{"compound": "Pmn21 WTe2(001) on top of C2/m Nb6C5(110)", "method": "r2SCAN+rVV10", "interface separation energy [J m⁻²]": 1.32, "minimum distance across the interface d_min [Å]": 2.77, "work function of the film minus that of the substrate [eV]": 1.32}
{"compound": "Hf0.8Ba0.2O1.1N0.47 on a GaN substrate", "method": "r2SCAN", "remark": "a learned potential made the glass", "gate insulator density ρ_ins [g/cm^3]": 8.27, "relative permittivity of the insulating film at optical frequencies": 4.57}
{"compound": "GeNi2Zr", "space_group": "P63/mmc, no. 194", "method": "r2SCAN", "E_form [eV per atom]": -0.64}
{"compound": "Im-3m Nb(110) on top of Fm-3m LaSe(100)", "method": "r2SCAN+rVV10", "interface separation energy [J m⁻²]": 1.89, "minimum distance across the interface d_min [Å]": 2.71, "work function of the film minus that of the substrate [eV]": 2.36}
{"compound": "Fd-3m C(100) on top of P-4m2 AlInP2(001) [zincblende (100)]", "method": "r2SCAN+rVV10", "minimum distance across the interface d_min [Å]": 1.82}
{"compound": "Al-terminated γ-LiAlO2-structured LiAlO2(101) with a K(110) overlayer", "method": "r2SCAN+rVV10", "equilibrium interface separation deq [Å]": 1.04}
{"compound": "P-6m2 LiPd(10-10) on top of I41/amd Sn(110), fit 2", "method": "r2SCAN+rVV10", "interface separation energy [J m⁻²]": 2.53, "minimum distance across the interface d_min [Å]": 2.67, "work function of the film minus that of the substrate [eV]": -0.0245}
{"compound": "Pm-3m BaZrO3(100) on top of Pn-3m SiC2N4(100)", "method": "r2SCAN+rVV10", "minimum distance across the interface d_min [Å]": 1.62}
{"compound": "Pnma SrTa2O6(100) on Pnma NdRhO3(001)", "method": "r2SCAN+rVV10", "interface separation energy [J m⁻²]": 2.71, "minimum distance across the interface d_min [Å]": 2.08, "dipole potential step across the interface [eV]": 0.320}
{"compound": "P4/mmm CoPt(001) on Fm-3m BaO(100)", "method": "r2SCAN+rVV10", "minimum distance across the interface d_min [Å]": 2.05, "dipole potential step across the interface [eV]": 3.29}
{"compound": "Fm-3m Au(111) on R-3c TeO3(0001)", "method": "r2SCAN+rVV10 with HSE06 band edges", "remark": "this method failed a lab check: a barrier's change between two metals on one substrate", "electron barrier height [eV]": 0.210, "hole barrier height [eV]": 2.94}
{"compound": "monolayer SnO stacked on monolayer WTe2", "method": "r2SCAN+rVV10 with HSE06 band edges", "remark": "this method failed a lab check: barrier for holes", "valence band offset Ev(bottom layer) − Ev(top layer) [eV]": 1.40}